First-principles data

Si(OEt)4 adsorbed on hydroxylated rutile SnO2(110), with 4.7 terminal OH and 4.7 bridging OH per nm² (coverage 0.78 per nm², intact) was studied in r²SCAN+rVV10, where its shortest hydrogen bond (O-H···O, from the surface's H to the acceptor) equals 1.86 Å and its largest change in C-O bond length on adsorption equals 0.015 Å.
Within r²SCAN+rVV10, atomic N adsorbed on chlorinated α-Al2O3(0001), with 5.1 terminal Cl and 5.1 bridging OH per nm² (coverage 0.73 per nm²) (remark: at best metastable, as a reacted form is lower in r2SCAN+rVV10) is found to have a shortest hydrogen bond (O-H···N, from the surface's H to the acceptor) of 2.02 Å.
O3 on GaN(10-10) with every top Ga capped by one NH2 and every top N capped by one H (coverage 1.01 per nm², intact) was studied in r²SCAN+rVV10 (remark: at best metastable, as a reacted form is lower in r2SCAN+rVV10), where its shortest hydrogen bond (N-H···O, from the surface's H to the acceptor) equals 2.10 Å and its largest change in O-O bond length on adsorption equals 0.037 Å.